DFT results

crystal; space group; case; method; remark; result; lab value
TaMo3; Pm-3n; -; MACE-MPA-0 (machine-learned potential); -; frequency of the lowest Γ-point optical mode (negative values denote imaginary frequencies) 68.43 cm-1; -
InGa3N2As2; Pm; ε = +1% along [010], all other strain components zero; PBEsol; -; density of states N(E) averaged over approximately EF ± 0.2 eV 0.128 states/eV per atom; -
WMo3Te8; Pm; -; r2SCAN; doubtful: it includes the strain energy of another functional's geometry; E_form -0.2 eV atom⁻¹; -
Sn2Ge5C; P3m1; -; LDA; -; cell volume per atom 23 A^3/atom; -
AuCrS2; R-3m; -; r2SCAN; -; max. atomic spin moment ms 2.957 μ_B; -
WMoB4; P-3m1; -; WC; -; density of states N(E) averaged over approximately EF ± 0.4 eV 0.287 states/eV per atom; -
TaNBr; -; freestanding sheet; RPBE; doubtful; electron work function 4.7 eV; -
C11b WSi2; -; (001) biaxial strain, ε = -0.5%; PBEsol; -; "a 3.188 Å; lattice constant c 7.835 Å; crystal density 10.01 g/cc; average nearest-neighbor distance ⟨dNN⟩ 2.599 Å; min. W–1NN distance 2.601 Å; first-shell W bond distance (max.) 2.619 Å"; "unstrained WSi2 (MoSi2 type (C11b), I4/mmm): density = 9.75 g/cm³ (X-ray density); unstrained WSi2 (tetragonal, I4/mmm): a = 3.212, c = 7.88 Å"
MoGeSi; I4mm; -1.5% uniaxial strain along [001]; MACE-MPA-0 (machine-learned potential); -; cell volume per atom 14 A^3/atom; -
ScIn3O6; R3; -; MACE-MPA-0 (machine-learned potential); without LO-TO splitting; highest optical phonon frequency at Γ 584 cm-1; -
SnCd2Se2Te; P3m1; P = 1.5 GPa; PBEsol; -; volume strain εV -2.262 %; -
Sn5S2Se3; C2/m; -; PBEsol; -; E_form -0.4 eV atom⁻¹; -